DFT results

| Crystal | System | Method | Remark | ⟨q_Bader⟩ of interlayer H [e] | min. H-Ru interatomic distance, d_min [Å] |
|---|---|---|---|---|---|
| 3.5 H/nm² at the interface of two hcp Ru(0001) crystals | bottom-to-top order, close-packed directions parallel | r2SCAN | an idealized interface | -0.23 | 1.92 |